DFT results

Compound; Space group; Case; experiment; Method; Remark; Result
Ta2MnPd9; P4/mmm; -; -; DFT (PBEsol); -; "electronic density of states near the Fermi level (within about 0.4 eV) 0.504 states/eV per atom; spin polarisation of the electronic states near the Fermi level 2.37 %; largest local spin magnetic moment μ_spin 4.197 μ_B"
1T-chromium disulfide; -; -; -; OFR2; -; "electronic density of states near the Fermi level (within about 0.4 eV) 0.600 states/eV per atom; spin polarisation of the electronic states near the Fermi level 77.36 %; largest local spin magnetic moment μ_spin 2.459 μ_B"
TiTa2VS8; P2/m; -; -; r2SCAN+rVV10; -; "electronic density of states near the Fermi level (within about 0.4 eV) 0.412 states/eV per atom; spin polarisation of the electronic states near the Fermi level 32.30 %; largest local spin magnetic moment μ_spin 1.585 μ_B"
La2Co2SiGeP2; P2_1/m; ferromagnetically ordered; -; DFT (r2SCAN); -; "electronic density of states near the Fermi level (within about 0.4 eV) 0.464 states/eV per atom; spin polarisation of the electronic states near the Fermi level 13.13 %; largest local spin magnetic moment μ_spin 0.841 μ_B"
NiCr2S4; Fd-3m; -; NiCr2S4 (monoclinic, C2/m): ordered moment = 2 μB (for Cr, neutron diffraction); DFT (PBEsol); doubtful; "electronic density of states near the Fermi level (within about 0.4 eV) 0.526 states/eV per atom; spin polarisation of the electronic states near the Fermi level 60.09 %; largest local spin magnetic moment μ_spin 2.466 μ_B"
Ga5AlN3As3; P3m1; (0001) plane strained biaxially by -1.2%; -; DFT (PBEsol); -; "electronic density of states near the Fermi level (within about 0.4 eV) 0.149 states/eV per atom; energy relative to the unstrained structure 2.919 meV/atom; ⟨σ_∥⟩ (tension positive) -2.350 GPa"
Mn2Cu3Ge; P6_3/mmc; -; -; OFR2; not the ground state; "electronic density of states near the Fermi level (within about 0.4 eV) 0.584 states/eV per atom; spin polarisation of the electronic states near the Fermi level -40.27 %; largest local spin magnetic moment μ_spin 3.805 μ_B"
Pt4Cu3AgAs8; P-3m1; -; -; DFT (PBEsol); -; electronic density of states near the Fermi level (within about 0.4 eV) 0.408 states/eV per atom
Nb3VS8; P-6m2; -; -; r2SCAN+D3(BJ); -; "electronic density of states near the Fermi level (within about 0.4 eV) 0.386 states/eV per atom; spin polarisation of the electronic states near the Fermi level -34.53 %; Hill shear modulus 31.33 GPa; Hill-averaged Young's modulus 78.22 GPa; elastic stiffness constant C11 183.2 GPa; elastic stiffness constant C12 62.42 GPa"
Co4Pt; I4/m; spins parallel; -; vdW-DF-cx; -; "electronic density of states near the Fermi level (within about 0.4 eV) 1.207 states/eV per atom; spin polarisation of the electronic states near the Fermi level -50.84 %; largest local spin magnetic moment μ_spin 1.625 μ_B"
Sc6SnTe4S; C2/m; -; -; optB88-vdW; -; electronic density of states near the Fermi level (within about 0.4 eV) 0.576 states/eV per atom
HfTaO4; P-42_1m; -; -; LDA+U; -; electronic density of states near the Fermi level (within about 0.4 eV) 0.493 states/eV per atom